| Formula | Space group | Case | Functional | Remark | Result |
|---|---|---|---|---|---|
| ZrNi6Ge6 | P-31m | Al substituting for Ge (site 2 of 3), 1 in 18 | DFT-LDA | doubtful: it includes the strain energy of another functional's geometry | energy of substitution -0.8 eV |
| Li3CuCl4 | R3m | neutral point defect Vac_Li (site 3 of 3), periodic cell with 32 atoms | r²SCAN | - | total spin magnetic moment of the cell 1 μ_B; highest spin moment of any atom 0.209 μ_B |